Simulation summary

Q: What does HSE06 give for an O2 molecule at an interstitial site in amorphous InGaZnO with an In:Ga:Zn ratio of 1:1:2 (void-adjacent site where it sits as triplet O2 in charge state 0, neither O bonded to a metal, E_F at the CBM, relative to O2 gas) (remark: a learned potential made the glass; not checked against measurements, and a related check on crystals missed; without dispersion; one site in one model)?
A: The E^f (q = 0) is 0.47 eV, the E^f (q = -1) is 0.18 eV and the E^f (q = -2) is -0.22 eV.

Q: What does ωB97M-V/SMD//B3LYP-D4 give for the second intermediate in the aqueous cleavage of the Si-N bond of Si(NH2)2-NH in the ring Si(NH2)2NH(SiH2NH)2 (a cluster model of silicon nitride) by OH⁻ (3 further explicit waters, etchant at 1 mol/L, associative path; at this point: adduct)?
A: The bond order (Wiberg) of the Si–N linkage to the departing fragment is 0.63, the charge of the central Si in Knizia's intrinsic atomic orbital scheme is 1.71 e, the leaving-nitrogen IAO charge is -1.19 e and the bond order (Wiberg) of the new Si–O linkage is 0.74.

Q: What does transition-state theory on rev-vdW-DF2//r²SCAN+rVV10 give for the reaction MoCl5 → MoCl4* + Cl* at a full inhibitor layer of butylphosphonic acid (bound by BuPO3H2 → PC4H10O3* + ½ H2; 5.9 per nm²) on Mo(110) (clean surface) (supercell area 1.54 nm², p_gas = 10 Pa) (remark: not checked against measurements; each molecule is taken to wait as the bound ion; from a constrained structure, not a true saddle; the adsorbed precursor is ionized, so this holds only at about one per cell; with estimated vibrations)?
A: The log10[k(400 °C)/s⁻¹] for the adsorbed precursor state reacting is -47.5.

Task: estimate the B3LYP-D4/C-PCM result for the second intermediate in the aqueous cleavage of the Ti-N bond of Ti(OH)3-NHTi(OH)3 (a cluster model of the oxidised surface of a nitride of Ti) by two HF (3 further explicit waters, etchant at 1 mol/L, its parts already together, a path on which the metal first binds the new group; at this point: with the bond whole and a new group other than water on the metal).
Answer: interatomic distance r(Ti-N) for the bond to the departing group 2.150 Å